| Formula | Space group | Theory | Result |
|---|---|---|---|
| Y2PdIn | P4/mmm | DFT-r2SCAN | 4d-projected electron count per Y site in the occupied bands 2.0; Y 4d-band center vs. E_F (occupied states) -2.12 eV; 4d-projected electron count per Pd site in the occupied bands 9.3; Pd 4d-band center vs. E_F (occupied states) -3.00 eV; 5s-projected electron count per In site in the occupied bands 1.2; In 5s-band center vs. E_F (occupied states) -5.99 eV |
| Ag5 F8 La1 | I-4m2, no. 119 | DFT-r2SCAN | 2p-projected electron count per F site in the occupied bands 5.6; centre of gravity of the occupied F 2p states with respect to the top of the valence band -3.68 eV |
| Na2PuZr2Te6 | C2/m | r2SCAN+rVV10 | 6d-projected electron count per Pu site in the occupied bands 2.2; 5f-projected electron count per Pu site in the occupied bands 5.5; Pu 5f-band center vs. E_F (occupied states) -0.92 eV; 4d-projected electron count per Zr site in the occupied bands 2.8; Zr 4d-band center vs. E_F (occupied states) -3.18 eV; 5s-projected electron count per Te site in the occupied bands 1.7 |
| Al1 Ba1 Si1 | Pnma, no. 62 | DFT-r2SCAN | 5p-projected electron count per Ba site in the occupied bands 6.0; Ba 5p-band center vs. E_F (occupied states) -13.95 eV; 3p-projected electron count per Al site in the occupied bands 2.3; Al 3p-band center vs. E_F (occupied states) -3.46 eV; 3p-projected electron count per Si site in the occupied bands 3.5; Si 3p-band center vs. E_F (occupied states) -2.52 eV |
| Ba2 H2 Po1 | I4/mmm, no. 139 | r2SCAN+rVV10 | 5p-projected electron count per Ba site in the occupied bands 6.0; centre of gravity of the occupied Ba 5p states with respect to the top of the valence band -12.62 eV; 1s-projected electron count per H site in the occupied bands 1.6; centre of gravity of the occupied H 1s states with respect to the top of the valence band -1.96 eV; 6p-projected electron count per Po site in the occupied bands 5.4; centre of gravity of the occupied Po 6p states with respect to the top of the valence band -0.96 eV |
| MnC₄H₄O₄·4H₂O | P-1, no. 2 | r2SCAN+U+rVV10 | 2p-projected electron count per O site in the occupied bands 4.9; centre of gravity of the occupied O 2p states with respect to the top of the valence band -4.43 eV |
| (VO)₃(AsO₄)₂·2H₂O | P-1, no. 2 | r2SCAN+U | 3d-projected electron count per V site in the occupied bands 2.9; centre of gravity of the occupied V 3d states with respect to the top of the valence band -3.52 eV; 1s-projected electron count per H site in the occupied bands 0.4; centre of gravity of the occupied H 1s states with respect to the top of the valence band -8.28 eV; 4s-projected electron count per As site in the occupied bands 0.5; centre of gravity of the occupied As 4s states with respect to the top of the valence band -10.01 eV |
| BaPd4Bi12 | Im-3 | r2SCAN+rVV10 | 6p-projected electron count per Bi site in the occupied bands 3.2; Bi 6p-band center vs. E_F (occupied states) -2.89 eV |
| Au2 Li5 Tl1 | I4/mmm, no. 139 | DFT-r2SCAN | 5d-projected electron count per Au site in the occupied bands 9.8; Au 5d-band center vs. E_F (occupied states) -4.48 eV; 6s-projected electron count per Tl site in the occupied bands 1.6; Tl 6s-band center vs. E_F (occupied states) -6.57 eV; 6p-projected electron count per Tl site in the occupied bands 2.8; Tl 6p-band center vs. E_F (occupied states) -1.32 eV |
| Au2 Mg1 Sc1 Si2 | P-6m2, no. 187 | DFT-r2SCAN | 3d-projected electron count per Sc site in the occupied bands 2.1; Sc 3d-band center vs. E_F (occupied states) -2.28 eV; 5d-projected electron count per Au site in the occupied bands 9.6; Au 5d-band center vs. E_F (occupied states) -5.44 eV; 3p-projected electron count per Si site in the occupied bands 3.3; Si 3p-band center vs. E_F (occupied states) -3.45 eV |
| B2 O6 Rb1 Ta1 | Pmn2₁, no. 31 | DFT-r2SCAN | 4p-projected electron count per Rb site in the occupied bands 6.0; centre of gravity of the occupied Rb 4p states with respect to the top of the valence band -8.75 eV; 5d-projected electron count per Ta site in the occupied bands 2.4; centre of gravity of the occupied Ta 5d states with respect to the top of the valence band -3.64 eV; 2p-projected electron count per B site in the occupied bands 1.0; centre of gravity of the occupied B 2p states with respect to the top of the valence band -4.60 eV |
| F1 Ir2 La4 | Fd-3m, no. 227 | DFT-r2SCAN | 2p-projected electron count per F site in the occupied bands 5.5; F 2p-band center vs. E_F (occupied states) -7.36 eV |
| Ba2 Rh2 Sn3 | C2/m, no. 12 | DFT-r2SCAN | 5p-projected electron count per Ba site in the occupied bands 6.0; Ba 5p-band center vs. E_F (occupied states) -14.07 eV; 4d-projected electron count per Rh site in the occupied bands 8.6; Rh 4d-band center vs. E_F (occupied states) -2.15 eV; 5s-projected electron count per Sn site in the occupied bands 1.5; Sn 5s-band center vs. E_F (occupied states) -7.54 eV |
| Ge2 Pd2 U1 | I4/mmm, no. 139 | DFT-r2SCAN | 4s-projected electron count per Ge site in the occupied bands 1.3; Ge 4s-band center vs. E_F (occupied states) -9.18 eV; 4p-projected electron count per Ge site in the occupied bands 2.8; Ge 4p-band center vs. E_F (occupied states) -3.36 eV |
| C₆H₆O₆U | Pnnm, no. 58 | r2SCAN+rVV10 | 6d-projected electron count per U site in the occupied bands 1.7; centre of gravity of the occupied U 6d states with respect to the top of the valence band -3.40 eV; 5f-projected electron count per U site in the occupied bands 2.6; centre of gravity of the occupied U 5f states with respect to the top of the valence band -1.49 eV; 1s-projected electron count per H site in the occupied bands 0.7; centre of gravity of the occupied H 1s states with respect to the top of the valence band -4.72 eV |
| Rb3AmO4 | P2/c | DFT-r2SCAN | 4p-projected electron count per Rb site in the occupied bands 5.9; centre of gravity of the occupied Rb 4p states with respect to the top of the valence band -10.71 eV; 6d-projected electron count per Am site in the occupied bands 1.5; centre of gravity of the occupied Am 6d states with respect to the top of the valence band -2.92 eV; 5f-projected electron count per Am site in the occupied bands 5.8; centre of gravity of the occupied Am 5f states with respect to the top of the valence band -1.36 eV |
| Ga2 Ge1 La1 Pd1 | Imm2, no. 44 | DFT-r2SCAN | 4s-projected electron count per Ga site in the occupied bands 1.0; Ga 4s-band center vs. E_F (occupied states) -7.16 eV; 4p-projected electron count per Ga site in the occupied bands 2.1; Ga 4p-band center vs. E_F (occupied states) -3.61 eV; 4s-projected electron count per Ge site in the occupied bands 1.2; Ge 4s-band center vs. E_F (occupied states) -9.20 eV |
| Co3 W1 | Pmmn, no. 59 | DFT-r2SCAN | 5d-projected electron count per W site in the occupied bands 5.1; W 5d-band center vs. E_F (occupied states) -3.29 eV; 3d-projected electron count per Co site in the occupied bands 7.8; Co 3d-band center vs. E_F (occupied states) -2.32 eV |
| Cs1 H2 K1 Pd1 | I4mm, no. 107 | DFT-r2SCAN | 1s-projected electron count per H site in the occupied bands 1.4; centre of gravity of the occupied H 1s states with respect to the top of the valence band -3.01 eV |
| tetragonal perovskite SrCrO₃ | - | r2SCAN+U | 3d-projected electron count per Cr site in the occupied bands 4.0; Cr 3d-band center vs. E_F (occupied states) -3.54 eV; 2p-projected electron count per O site in the occupied bands 5.0; O 2p-band center vs. E_F (occupied states) -3.13 eV |
| Cr1 Mg14 Sn1 | Amm2, no. 38 | DFT-r2SCAN | 3d-projected electron count per Cr site in the occupied bands 5.1; Cr 3d-band center vs. E_F (occupied states) -1.90 eV; 5s-projected electron count per Sn site in the occupied bands 1.8; Sn 5s-band center vs. E_F (occupied states) -7.55 eV; 5p-projected electron count per Sn site in the occupied bands 4.0; Sn 5p-band center vs. E_F (occupied states) -3.00 eV |
| F9 Li2 Rb3 Ti1 | P-3m1, no. 164 | DFT-r2SCAN | 4p-projected electron count per Rb site in the occupied bands 6.0; centre of gravity of the occupied Rb 4p states with respect to the top of the valence band -7.32 eV; 3d-projected electron count per Ti site in the occupied bands 1.8; centre of gravity of the occupied Ti 3d states with respect to the top of the valence band -3.92 eV; 2p-projected electron count per F site in the occupied bands 5.7; centre of gravity of the occupied F 2p states with respect to the top of the valence band -2.08 eV |
| Hf1 O4 Ti1 | I4₁/a, no. 88 | DFT-r2SCAN | 5d-projected electron count per Hf site in the occupied bands 1.6; centre of gravity of the occupied Hf 5d states with respect to the top of the valence band -3.53 eV; 3d-projected electron count per Ti site in the occupied bands 2.0; centre of gravity of the occupied Ti 3d states with respect to the top of the valence band -3.07 eV; 2p-projected electron count per O site in the occupied bands 4.9; centre of gravity of the occupied O 2p states with respect to the top of the valence band -2.46 eV |
| Cu3 Ga7 Se12 | Cm, no. 8 | DFT-r2SCAN | 3d-projected electron count per Cu site in the occupied bands 9.8; Cu 3d-band center vs. E_F (occupied states) -2.37 eV; 4s-projected electron count per Ga site in the occupied bands 1.1; Ga 4s-band center vs. E_F (occupied states) -8.48 eV; 4p-projected electron count per Ga site in the occupied bands 1.7; 4p-projected electron count per Se site in the occupied bands 4.5 |
| Sr3LaMn4O12 | Im-3m | r2SCAN+U | 2p-projected electron count per O site in the occupied bands 5.1; O 2p-band center vs. E_F (occupied states) -3.17 eV |
| Al2 Hf1 Zr9 | P4/mmm, no. 123 | DFT-r2SCAN | 5d-projected electron count per Hf site in the occupied bands 2.9; Hf 5d-band center vs. E_F (occupied states) -1.47 eV; 4d-projected electron count per Zr site in the occupied bands 3.1; Zr 4d-band center vs. E_F (occupied states) -1.49 eV; 3p-projected electron count per Al site in the occupied bands 2.4; Al 3p-band center vs. E_F (occupied states) -2.24 eV |
| Ni3 Pd4 V2 | C2/m, no. 12 | DFT-r2SCAN | 3d-projected electron count per V site in the occupied bands 3.8; V 3d-band center vs. E_F (occupied states) -2.10 eV; 3d-projected electron count per Ni site in the occupied bands 8.8; Ni 3d-band center vs. E_F (occupied states) -1.63 eV; 4d-projected electron count per Pd site in the occupied bands 9.2; Pd 4d-band center vs. E_F (occupied states) -3.63 eV |
| Co4 Hf5 In1 | P4/mmm, no. 123 | DFT-r2SCAN | 5p-projected electron count per In site in the occupied bands 2.4; In 5p-band center vs. E_F (occupied states) -3.04 eV |
| Na2 S4 Sr1 Th1 | P2/m, no. 10 | r2SCAN+rVV10 | 6d-projected electron count per Th site in the occupied bands 2.3; 5f-projected electron count per Th site in the occupied bands 0.7; centre of gravity of the occupied Th 5f states with respect to the top of the valence band -0.92 eV; 3p-projected electron count per S site in the occupied bands 5.0; centre of gravity of the occupied S 3p states with respect to the top of the valence band -1.26 eV |
| La2 Mn1 Rh1 Si4 | Amm2, no. 38 | DFT-r2SCAN | 4d-projected electron count per Rh site in the occupied bands 8.4; Rh 4d-band center vs. E_F (occupied states) -2.99 eV; 3p-projected electron count per Si site in the occupied bands 2.9; Si 3p-band center vs. E_F (occupied states) -3.51 eV |
| Au2 Ba1 P4 | Fddd, no. 70 | DFT-r2SCAN | 5p-projected electron count per Ba site in the occupied bands 6.0; centre of gravity of the occupied Ba 5p states with respect to the top of the valence band -14.11 eV; 5d-projected electron count per Au site in the occupied bands 9.6; centre of gravity of the occupied Au 5d states with respect to the top of the valence band -4.83 eV; 3p-projected electron count per P site in the occupied bands 3.7; centre of gravity of the occupied P 3p states with respect to the top of the valence band -3.96 eV |
| C1 Ge1 Mo2 | P6₃/mmc, no. 194 | DFT-r2SCAN | 2p-projected electron count per C site in the occupied bands 3.1; C 2p-band center vs. E_F (occupied states) -5.73 eV |